First-principles data

1. BaNb$_{2}$O$_{11}$P$_{2}$ (#166), mobile holes (h⁺): r2SCAN with spin–orbit coupling Seebeck coefficient S at T = 600 K and doping concentration 1e+18 cm⁻³ 795 μV/K, Seebeck coefficient S at T = 600 K and doping concentration 1e+19 cm⁻³ 596 μV/K, Seebeck coefficient S at T = 600 K and doping concentration 1e+20 cm⁻³ 398 μV/K, Seebeck coefficient S at T = 600 K and doping concentration 1e+21 cm⁻³ 198 μV/K
2. ScCuSrSe$_{3}$ (#11), mobile holes (h⁺): r2SCAN with spin–orbit coupling (remark: The undoped crystal's own electrons and holes change the coefficient by 10 μV/K or more up to 10¹⁸ per cm³ at 600 K and up to 10¹⁹ at 900 K, and the second set's often at heavier doping and lower temperature too. Those values, of which some even have their sign reversed, hang on the gap, and on giving electrons and holes the same relaxation time. r2SCAN usually makes a gap too narrow. HSE06 gives these bands a gap of 1.27 eV) Seebeck coefficient S at T = 600 K and doping concentration 1e+18 cm⁻³ 463 μV/K, Seebeck coefficient S at T = 600 K and doping concentration 1e+19 cm⁻³ 441 μV/K, Seebeck coefficient S at T = 600 K and doping concentration 1e+20 cm⁻³ 247 μV/K, Seebeck coefficient S at T = 600 K and doping concentration 1e+21 cm⁻³ 56 μV/K
3. GaBaGeH (#156), electron transport: HSE06 with spin–orbit coupling Seebeck coefficient S at T = 600 K and doping concentration 1e+18 cm⁻³ -547 μV/K, Seebeck coefficient S at T = 600 K and doping concentration 1e+19 cm⁻³ -357 μV/K, Seebeck coefficient S at T = 600 K and doping concentration 1e+20 cm⁻³ -190 μV/K, Seebeck coefficient S at T = 600 K and doping concentration 1e+21 cm⁻³ -58 μV/K
4. Bi$_{2}$Ca$_{2}$O$_{5}$ (#14), electron transport: HSE06 with spin–orbit coupling Seebeck coefficient S at T = 600 K and doping concentration 1e+18 cm⁻³ -645 μV/K, Seebeck coefficient S at T = 600 K and doping concentration 1e+19 cm⁻³ -447 μV/K, Seebeck coefficient S at T = 600 K and doping concentration 1e+20 cm⁻³ -250 μV/K, Seebeck coefficient S at T = 600 K and doping concentration 1e+21 cm⁻³ -66 μV/K
5. SnZnAsP (#24), electron transport: r2SCAN with spin–orbit coupling (remark: The undoped crystal's own electrons and holes change the coefficient by 10 μV/K or more up to 10¹⁸ per cm³ at 900 K, and the second set's often at heavier doping and lower temperature too. Those values hang on the gap, and on giving electrons and holes the same relaxation time. r2SCAN usually makes a gap too narrow. HSE06 gives these bands a gap of 1.13 eV) Seebeck coefficient S at T = 600 K and doping concentration 1e+18 cm⁻³ -252 μV/K, Seebeck coefficient S at T = 600 K and doping concentration 1e+19 cm⁻³ -125 μV/K, Seebeck coefficient S at T = 600 K and doping concentration 1e+20 cm⁻³ -135 μV/K
6. BaCaTe4 (P4/nbm), electrons: r2SCAN with spin–orbit coupling (remark: The undoped crystal's own electrons and holes change the coefficient by 10 μV/K or more up to 10¹⁹ per cm³ at 600 K and up to 10²⁰ at 900 K, and the second set's often at heavier doping and lower temperature too. Those values hang on the gap, and on giving electrons and holes the same relaxation time. r2SCAN usually makes a gap too narrow. HSE06 gives these bands a gap of 0.80 eV) Seebeck coefficient S at T = 600 K and doping concentration 1e+18 cm⁻³ -234 μV/K, Seebeck coefficient S at T = 600 K and doping concentration 1e+19 cm⁻³ -509 μV/K, Seebeck coefficient S at T = 600 K and doping concentration 1e+20 cm⁻³ -335 μV/K, Seebeck coefficient S at T = 600 K and doping concentration 1e+21 cm⁻³ -159 μV/K
7. CuGeAsS (#160), mobile holes (h⁺): r2SCAN with spin–orbit coupling (remark: The undoped crystal's own electrons and holes change the coefficient by 10 μV/K or more up to 10²⁰ per cm³ at 300 K, up to 10²⁰ at 600 K and up to 10²¹ at 900 K, and the second set's often at heavier doping and lower temperature too. Those values, of which some even have their sign reversed, hang on the overlap, and on giving electrons and holes the same relaxation time. r2SCAN can close a real gap. HSE06 gives these bands a gap of 0.40 eV) Seebeck coefficient S at T = 600 K and doping concentration 1e+18 cm⁻³ -75 μV/K, Seebeck coefficient S at T = 600 K and doping concentration 1e+19 cm⁻³ -68 μV/K, Seebeck coefficient S at T = 600 K and doping concentration 1e+20 cm⁻³ 16 μV/K, Seebeck coefficient S at T = 600 K and doping concentration 1e+21 cm⁻³ 73 μV/K
8. GaInS$_{2}$ (#140), mobile holes (h⁺): HSE06 with spin–orbit coupling Seebeck coefficient S at T = 600 K and doping concentration 1e+18 cm⁻³ -14 μV/K, Seebeck coefficient S at T = 600 K and doping concentration 1e+19 cm⁻³ 36 μV/K, Seebeck coefficient S at T = 600 K and doping concentration 1e+20 cm⁻³ 190 μV/K, Seebeck coefficient S at T = 600 K and doping concentration 1e+21 cm⁻³ 80 μV/K